Compound & Case & Functional & Remark & Bond length averaged over the stretching bonds [Å] \\
\hline
α-cristobalite SiO2(101) with 4.9 single silanols per nm² & band of the antisymmetric C-H stretch of CH3 bonded to N (the highest in wavenumber of 3 such; one mode per cell) at the reacting site after the step O-H* + Hf(NEtMe)4 → O-Hf(NEtMe)3* + HNEtMe, 1.6 nm² cell & rev-vdW-DF2 & the product may have lower forms & 1.098 \\